DFT results

Compound & Case & Method & Remark & Result \\
\hline
α-cristobalite SiO2(101) with 4.9 single silanols per nm² & reaction O-H* + Sn(OMe)4 → O-Sn(OMe)3* + MeOH (first ligand exchange), 1.63 nm² cell & r2SCAN+rVV10 & - & ε_HOMO of the starting slab relative to the vacuum level -8.31 eV; pre-reaction slab LUMO (vs. vacuum) -1.60 eV; outward dipole moment of the cell at the transition state relative to the unreacted surface 0.32 e Å \\
slab of Si(110) whose top-layer atoms are each capped with one F & etch step (*Si)(*SiF)2SiF + F2(g) → (*SiF)2SiF2 + *SiF (F2 breaking the Si-Si back bond), periodic slab with a lateral area of 1.25 nm² & r2SCAN+rVV10 & its k-points omit Γ, so the gap may be too wide & position of the slab's highest filled level prior to reaction, with the vacuum level set to zero -7.01 eV; E_LUMO (slab, before reaction, vs. vacuum) -5.02 eV; position of the slab's highest occupied electronic level after the step and loss of any gaseous product (vacuum level set to zero) -7.10 eV; lowest unoccupied energy level of the slab relative to vacuum after the reaction step and removal of any gaseous product -5.08 eV \\
monoclinic HfO2(001) bearing 7.6 bridging OH per nm² (hydroxylated) & reaction O-H* + (O)2GaMe* → (O)3Ga* + CH4 (later ligand exchange; following O-H* + GaMe3 → O-GaMe2* + CH4 and then O-H* + O-GaMe2* → (O)2GaMe* + CH4; the grafted Ga is bonded to three O of the surface), periodic cell with a 1.06 nm² cross section & r2SCAN+rVV10 & - & ε_HOMO of the starting slab relative to the vacuum level -6.87 eV; pre-reaction slab LUMO (vs. vacuum) -2.16 eV; outward dipole moment of the cell at the transition state relative to the unreacted surface 0.04 e Å \\